Computed values

[DFT (PBEsol)] HgZnTe2 (P1), neutral Te vacancy (site 1 of 6), 24-atom cell, from the pure elements: E_f = 1.73 eV
[BEEF-vdW] Co3Cu2 (Cm), neutral N interstitial (N_i), Cu-rich limit, 30-atom supercell (remark: doubtful: it includes the strain energy of another functional's geometry): E_f = 0.91 eV